Computed values

SnCu₂Te₃ [Imm2], +1% (010) biaxial strain by DFT (r2SCAN) -> largest Cu–ligand distance in the first coordination shell 2.597 Å, (010) out-of-plane strain -0.694 %
CuRhTe₄ [P2/m], [100] axis strained uniaxially by +0.8% by DFT (r2SCAN) -> largest Cu–ligand distance in the first coordination shell 3.112 Å, mean strain normal to the load axis -0.095 %
W₂BiCuO₈ [P1], -1% (001) biaxial strain by DFT (PBEsol) -> largest Cu–ligand distance in the first coordination shell 1.810 Å, (001) out-of-plane strain 1.238 %
ε1-Cu₃Ge [Pmmn], [001] axis strained uniaxially by -0.5% by DFT (r2SCAN) -> largest Cu–ligand distance in the first coordination shell 2.656 Å, mean strain normal to the load axis 0.193 %
SnHgCu₂Se₂Te₂ [Fmm2], [010] axis strained uniaxially by -0.5% by DFT (r2SCAN) -> largest Cu–ligand distance in the first coordination shell 2.559 Å, mean strain normal to the load axis 0.159 %
Cu₅Au₃ [Cmmm], -1.2% (001) biaxial strain by DFT (r2SCAN) -> largest Cu–ligand distance in the first coordination shell 2.727 Å, (001) out-of-plane strain 1.705 %
Ba2CuO3 [Immm], +1% uniaxial strain along [001] by DFT (r2SCAN) -> largest Cu–ligand distance in the first coordination shell 2.053 Å, mean strain normal to the load axis -0.316 %
Cu2GeS3 [Imm2], +2.4% uniaxial strain along [001] by DFT (r2SCAN) -> largest Cu–ligand distance in the first coordination shell 2.306 Å, mean strain normal to the load axis -0.898 %